Within HSE06, C on Si's site next to interstitial H in 4H-SiC in P63mc (4H polytype, charge 0, spin 1/2, on the hexagonal site of Si, about Cs symmetry, nucleus: Si with 4 C at 1.88 to 1.90 Å, 2.62 Å from the atom with the most spin, mean of 2 alike) (remark: the isotropic part lacks core polarization) is found to have an isotropic ²⁹Si hyperfine parameter A<sub>iso</sub> of -61.3 MHz and an axial spin-dipolar term b of the ²⁹Si A-tensor (A∥ = a<sub>iso</sub> + 2b) of -3.47 MHz.
C on N's site next to C on Si's site in β-Si3N4 in P63/m (charge -3, C1 symmetry) was studied in HSE06 at r²SCAN's lattice (remark: further local modes may be missing), where its d(C–C) at the defect equals 1.369 Å.